Computed values

We ran r2SCAN+SOC on Th₃Na(111) surface (Pm3̄m) (11.4 Å thin film) and found that its work function is 3.41 eV.
We ran BLYP on ordered TiSi₀.₅Ge₀.₅(100) surface (Pmn2₁) (9.2 Å thin film) and found that its work function is 3.43 eV.
When the (010) surface of orthorhombic PtSi (Pnma) (5.5 Å film) is calculated with PW91, the work function is 4.87 eV. Experiment gives PtSi (Pnma) a work function of 5.4 eV (approximate mid-value of reported values).
We ran DFT (LDA) on a free-standing 2D crystal of titanium disulfide (P3̄m1) (2-layer slab) and found that its work function is 5.94 eV.
We ran vdW-DF-cx on a sheet of Sn2TeS2Se (Cm) (1 layer) (remark: doubtful) and found that its work function is 5.40 eV.
We ran DFT-PBEsol on hcp aluminum(101̄0) surface (7.4 Å thin film) and found that its work function is 4.48 eV. As measured, Al (Fm-3m) has a work function of 4.28 eV (clean metal electrode).
We ran DFT-PBEsol on CuAl(101̄0) surface (R3̄m) (5.6 Å thin film) and found that its work function is 4.26 eV.
When ScLuPCl(112̄0) surface (R3m) (7.6 Å thin film) is calculated with WC, the work function is 3.17 eV.
When the (11-20) surface of CoAl (R-3m) (9.4 Å film) is calculated with DFT (LDA), the work function is 4.40 eV.
We ran DFT-PBE on CuZrSiAs(100) surface (P4/nmm) (3.7 Å thin film) and found that its work function is 4.68 eV.
We ran DFT-PBEsol on MoVGe₄(100) surface (P2₁/m) (18.9 Å thin film) and found that its work function is 4.76 eV.
We ran DFT-PBEsol on RuTiO₄(100) surface (P4̄2₁m) (7.0 Å thin film) and found that its work function is 6.34 eV.
We ran r2SCAN+SOC on a free-standing 2D crystal of Mo₃TaSe₈ and found that its work function is 5.45 eV.
When a free-standing 2D crystal of WSTe (Pm) (1 monolayer) is calculated with PBE+D3(BJ), the work function is 4.40 eV.
When a free-standing 2D crystal of ordered Zr₀.₅Ti₀.₅Se₂ (P2/m) (3-layer slab) is calculated with vdW-DF-C09 (remark: doubtful), the work function is 5.46 eV.
When MoHfN₂(112̄0) surface (P6̄m2) (8.8 Å thin film) is calculated with DFT-r2SCAN, the work function is 4.12 eV.